Computed values

We ran PET-OMAD-S (machine-learned potential) on cubic perovskite NbBaO₃ (space group Pm3̄m, no. 221) (+2% isotropic strain within the (110) plane) and found that its strain energy is 10.26 meV/atom and its average of the two in-plane principal stresses (tension taken as positive) is 5.879 GPa.
We ran PBEsol on PbGaPt₂Ca (space group P4/nmm, no. 129) (-2.4% biaxial strain parallel to (001), zero out-of-plane strain) (remark: doubtful) and found that its strain energy is 15.66 meV/atom.
When hexagonal lanthanum(III) oxide (space group P3̄m1, no. 164) (+1.2% shear deformation between [0001] and [11̄00]) is calculated with PET-OMAD-S (machine-learned potential) (remark: doubtful: it relaxed to a cell whose proportions differ from the given one's by over 8%), the strain energy is 0.595 meV/atom and the shear stress component is 0.923 GPa.
When Ni₄CuCo₃ (space group Cm, no. 8) (-1.5% isotropic strain within the (001) plane) is calculated with MACE-MPA-0 (machine-learned potential), the strain energy is 6.694 meV/atom and the average of the two in-plane principal stresses (tension taken as positive) is -6.651 GPa.
When IrFeYSi₂ (space group I4̄m2, no. 119) (+1% isotropic strain within the (001) plane) is calculated with MACE-MPA-0 (machine-learned potential), the strain energy is 2.633 meV/atom and the average of the two in-plane principal stresses (tension taken as positive) is 2.596 GPa.
We ran PBEsol+SOC on stannite Cu2HgGeS4 (space group I-42m) (-1% uniaxial strain along [100]) and found that its strain energy is 0.298 meV/atom and its σ_uniaxial (tensile > 0) is -0.489 GPa.
We ran PET-MAD-S 1.6 (machine-learned potential) on InSbF₆ (space group C2/m, no. 12) (uniaxial [100] strain of +3%, laterally clamped) and found that its strain energy is 1.592 meV/atom and its σ_uniaxial (tensile > 0) is 0.958 GPa.
When Zr2WRu3Si3 (space group Amm2) (+3% biaxial strain in the (001) plane) is calculated with MACE-MPA-0 (machine-learned potential), the strain energy is 21.63 meV/atom and the average of the two in-plane principal stresses (tension taken as positive) is 7.062 GPa.
When CdCu₂O₄ (space group I4₁/a, no. 88) (+3% isotropic strain within the (001) plane) is calculated with r2SCAN, the strain energy is 10.90 meV/atom and the average of the two in-plane principal stresses (tension taken as positive) is 5.216 GPa.
We ran MACE-MPA-0 (machine-learned potential) on In₃Ir₄Fe (space group P4/mmm, no. 123) (+2.4% biaxial strain parallel to (001), zero out-of-plane strain) and found that its strain energy is 20.76 meV/atom and its average of the two in-plane principal stresses (tension taken as positive) is 7.949 GPa.
When ordered In₀.₈Al₀.₂P₀.₈Sb₀.₂ (space group Imm2, no. 44) (-3% isotropic strain within the (001) plane) is calculated with LAK, the strain energy is 15.90 meV/atom and the average of the two in-plane principal stresses (tension taken as positive) is -3.178 GPa.
When Ru₅AgCo₄ (space group P4/mmm, no. 123) (ε_[100] = +2%, uniaxial) is calculated with SevenNet-0 (machine-learned potential), the strain energy is 1.923 meV/atom and the σ_uniaxial (tensile > 0) is 2.388 GPa.
We ran r2SCAN on Cd3Hg2SSe4 (space group R3m) (-1% uniaxial strain along [0001]) and found that its strain energy is 0.590 meV/atom and its σ_uniaxial (tensile > 0) is -0.581 GPa.
We ran MACE-MPA-0 (machine-learned potential) on GaCoNi₂O₆ (space group R3, no. 146) (+3% biaxial strain parallel to (0001), zero out-of-plane strain) and found that its strain energy is 19.50 meV/atom and its average of the two in-plane principal stresses (tension taken as positive) is 9.858 GPa.
When Sc8Te3Se9 (space group C2) (+4.5% biaxial strain in the (010) plane, other dimensions held) is calculated with MACE-MPA-0 (machine-learned potential), the strain energy is 27.46 meV/atom and the average of the two in-plane principal stresses (tension taken as positive) is 3.379 GPa.
When MoAu5 (space group P2/m) (+1.6% biaxial strain in the (001) plane, other dimensions held) is calculated with EAM (force field), the strain energy is 8.318 meV/atom and the average of the two in-plane principal stresses (tension taken as positive) is 4.674 GPa.
When M-fergusonite lutetium orthoniobate (ε_[010] = -2%, uniaxial) is calculated with r2SCAN, the strain energy is 3.322 meV/atom and the σ_uniaxial (tensile > 0) is -4.562 GPa.
We ran PBEsol on Rh₇Ti (space group Fm3̄m, no. 225) (+2% isotropic strain within the (110) plane) and found that its strain energy is 19.25 meV/atom and its average of the two in-plane principal stresses (tension taken as positive) is 10.86 GPa.
When Ta5Ag3 (space group C2/m) (+1.6% biaxial strain in the (010) plane) is calculated with EAM (force field), the strain energy is 6.397 meV/atom and the average of the two in-plane principal stresses (tension taken as positive) is 3.412 GPa.
When Co₃WSi₅ (space group I4̄m2, no. 119) (+0.8% isotropic strain within the (001) plane) is calculated with PET-MAD-S 1.6 (machine-learned potential), the strain energy is 1.439 meV/atom and the average of the two in-plane principal stresses (tension taken as positive) is 2.178 GPa.
When Ga₄NP₃ (space group P3m1, no. 156) (ε_[11̄00] = +1%, uniaxial) is calculated with LDA, the strain energy is 0.638 meV/atom and the σ_uniaxial (tensile > 0) is 1.264 GPa.
When HfSe3 (space group P21/m) (+0.75% uniaxial strain along [010]) is calculated with r²SCAN+D3(BJ), the strain energy is 0.534 meV/atom and the σ_uniaxial (tensile > 0) is 1.009 GPa.
When FeNi5 (space group P4/mmm) (+2% biaxial strain in the (001) plane) is calculated with EAM (force field), the strain energy is 5.137 meV/atom and the average of the two in-plane principal stresses (tension taken as positive) is 3.597 GPa.
We ran SOGGA on Ag₅SbS₄ (space group C2/m, no. 12) (ε_[100] = +2%, uniaxial) and found that its strain energy is 1.713 meV/atom and its σ_uniaxial (tensile > 0) is 1.425 GPa.
We ran SevenNet-0 (machine-learned potential) on Al₃Ti₄ (space group P6/mmm, no. 191) (uniaxial [112̄0] strain of +2%, laterally clamped) and found that its strain energy is 2.982 meV/atom and its σ_uniaxial (tensile > 0) is 2.819 GPa.
We ran PET-OMat-S+D3(BJ) (machine-learned potential) on AlGeTaO₆ (space group P4₂nm, no. 102) (ε_[001] = +3%, uniaxial) and found that its strain energy is 10.32 meV/atom and its σ_uniaxial (tensile > 0) is 10.61 GPa.
We ran SevenNet-0 (machine-learned potential) on Mn6S4SeTe (space group Cm) (+1.5% uniaxial strain along [001]) (remark: not the ground state) and found that its strain energy is 0.754 meV/atom and its σ_uniaxial (tensile > 0) is 0.669 GPa.
When ordered MgGe₀.₅Si₀.₅O₃ (space group Cc, no. 9) (uniaxial [001] strain of +2.4%, laterally clamped) is calculated with rigid-ion Morse (force field) (remark: doubtful: this method may have relaxed the cell to another structure than the given one), the strain energy is 4.003 meV/atom and the σ_uniaxial (tensile > 0) is 4.531 GPa.
We ran r2SCAN on HgZn₂Te₃ (space group P1, no. 1) (ε_[001] = -2.4%, uniaxial) and found that its strain energy is 3.098 meV/atom and its σ_uniaxial (tensile > 0) is -1.487 GPa.
We ran GFN1-xTB (tight binding) on B20 CoSi (space group P213) (-1.5% biaxial strain in the (110) plane) and found that its strain energy is 4.946 meV/atom and its average of the two in-plane principal stresses (tension taken as positive) is -4.677 GPa.
We ran HSE06 on Au₂Ag₅ (space group I4/mmm, no. 139) (-1% isotropic strain within the (100) plane) and found that its strain energy is 2.170 meV/atom and its average of the two in-plane principal stresses (tension taken as positive) is -1.989 GPa.
We ran PET-OMat-S (machine-learned potential) on In₇PAs₄Sb₂ (space group R3m, no. 160) (+4.5% biaxial strain parallel to (101̄0), zero out-of-plane strain) and found that its strain energy is 37.35 meV/atom and its average of the two in-plane principal stresses (tension taken as positive) is 3.846 GPa.